First-principles data

crystal	space group	system	functional	remark	result
wurtzite aluminium nitride	P6_3mc, no. 186	Sc_Al, direction-averaged, at a neutral defect density of 1e20 cm^-3	HSE06 (partly with r2SCAN force constants) + T-matrix and Boltzmann transport	the same calculation in r2SCAN missed its lab check	κph at T = 200 K 319 W/(m K); κph at T = 400 K 148 W/(m K); κph at T = 600 K 98.3 W/(m K)
gas-phase dissociative ionization e⁻ + InMe(NMe3) → InMe⁺ + NMe3 + 2 e⁻	-	-	CCSD(T)//ωB97X-D3(BJ)	not checked against measurements	thermochemical threshold at 0 K 7.93 eV
amorphous SiO2 with 4.1 OH per nm²	-	band of the symmetric C-H stretch of CH3 bonded to Si (2 modes per cell) at the reacting site after the step O-H* + SiMe3Cl → O-SiMe2Cl* + CH4, 1.5 nm² cell	rev-vdW-DF2	one small patch, and a learned potential made the glass; the product may have lower forms	mean internuclear distance r of the bonds taking part in the stretch 1.102 Å
CH2 adsorbed on Si(100)-(2×1), with one H on each dimer atom	-	coverage 0.85 per nm², intact	r2SCAN+rVV10	not checked against measurements; at best metastable, as a reacted form is lower in r2SCAN+rVV10; a bond of the surface opens	E_slab+ads − E_slab − E_ads,free -1.53 eV